First-principles data

Zn2AlMo3V6 (No. 71) by MACE-MPA-0 (machine-learned potential) → G_VRH 61.59 GPa, E_Hill 165.2 GPa, maximum phonon frequency at Γ (simulation cell) 304.3 1/cm, V2MoAl–V2MoZn mixing energy (Fm-3m endmembers as reference) -1.568 meV atom⁻¹, Poisson's ratio ν_H in the Hill approximation 0.341, speed of sound (longitudinal, polycrystalline) 5.856 km/s
Ti2NAs (No. 160) by MACE-MPA-0 (machine-learned potential) → G_VRH 92.88 GPa, E_Hill 241.5 GPa, elastic stiffness c11 305.5 GPa, elastic stiffness c12 147.3 GPa, elastic stiffness c13 158.2 GPa, elastic stiffness c33 276.0 GPa
HgMn3Te4 (No. 1) by PET-OMat-S (machine-learned potential) → G_VRH 11.15 GPa, E_Hill 30.15 GPa, Poisson's ratio ν_H in the Hill approximation 0.352, speed of sound (longitudinal, polycrystalline) 2.982 km/s, aggregate shear-wave velocity V_S 1.426 km/s, elastic Debye temperature θ_D 148.6 K
ZnHgCd2Se2S2 (No. 25) by Stillinger-Weber (force field) → G_VRH 31.85 GPa, E_Hill 81.87 GPa, maximum phonon frequency at Γ (simulation cell) 421.4 1/cm, Cd2HgZnSe4–Cd2HgZnS4 mixing energy (Pmm2 endmembers as reference) 6.398 meV atom⁻¹, Poisson's ratio ν_H in the Hill approximation 0.285, speed of sound (longitudinal, polycrystalline) 4.233 km/s
Ba4Zn2SbAsBi2 (No. 8) by GGA-PBEsol → G_VRH 15.90 GPa, E_Hill 40.20 GPa, Poisson's ratio ν_H in the Hill approximation 0.264, speed of sound (longitudinal, polycrystalline) 2.859 km/s, aggregate shear-wave velocity V_S 1.619 km/s, elastic Debye temperature θ_D 163.2 K
AlLiRbCsH6 (No. 156) by PET-MAD-S 1.6 (machine-learned potential) → G_VRH 11.96 GPa, E_Hill 29.13 GPa, maximum phonon frequency at Γ (simulation cell) 1477 1/cm, Rb2LiAlH6–Cs2LiAlH6 mixing energy (P-3m1 endmembers as reference) 3.966 meV atom⁻¹, Poisson's ratio ν_H in the Hill approximation 0.218, speed of sound (longitudinal, polycrystalline) 3.464 km/s
MgSe (magnesium selenide) (No. 160) by r²SCAN → G_VRH 17.85 GPa, E_Hill 47.89 GPa, total energy per atom referenced to the zinc-blende (B3) structure -3.23 meV atom⁻¹, Poisson's ratio ν_H in the Hill approximation 0.342, speed of sound (longitudinal, polycrystalline) 4.759 km/s
ScAsSe3 (No. 11) by PET-OMAD-S (machine-learned potential) → G_VRH 19.57 GPa, E_Hill 49.97 GPa, Poisson's ratio ν_H in the Hill approximation 0.277, speed of sound (longitudinal, polycrystalline) 3.564 km/s, aggregate shear-wave velocity V_S 1.980 km/s, elastic Debye temperature θ_D 228.4 K
Mo4Ti3Ta (No. 47) by PET-OMat-S (machine-learned potential) → G_VRH 14.96 GPa, E_Hill 43.65 GPa, Poisson's ratio ν_H in the Hill approximation 0.459, speed of sound (longitudinal, polycrystalline) 4.661 km/s, aggregate shear-wave velocity V_S 1.279 km/s, elastic Debye temperature θ_D 172.1 K
Cd4HgSeTe4 (No. 160) by PET-OMAD-S+D3(BJ) (machine-learned potential) → G_VRH 11.93 GPa, E_Hill 33.01 GPa, elastic stiffness c11 68.02 GPa, elastic stiffness c12 38.87 GPa, elastic stiffness c13 35.08 GPa, elastic stiffness c33 69.83 GPa
ZrY2P3 (No. 139) by PET-OMAD-S (machine-learned potential) → G_VRH 61.08 GPa, E_Hill 151.2 GPa, elastic stiffness c11 173.6 GPa, elastic stiffness c12 99.66 GPa, elastic stiffness c13 16.26 GPa, elastic stiffness c33 251.8 GPa
AlBa2GeP (No. 11) by PET-OMAD-S (machine-learned potential) → G_VRH 17.07 GPa, E_Hill 43.90 GPa, Poisson's ratio ν_H in the Hill approximation 0.286, speed of sound (longitudinal, polycrystalline) 3.539 km/s, aggregate shear-wave velocity V_S 1.937 km/s, elastic Debye temperature θ_D 207.9 K